First-principles data

cubic BAs [F-43m], O on As's site by r²SCAN => nearest-neighbour distance d_NN of O (neighbour: B), charge +1 1.47 angstrom, magnitude of the O displacement from its lattice site for defect charge +1 0.58 angstrom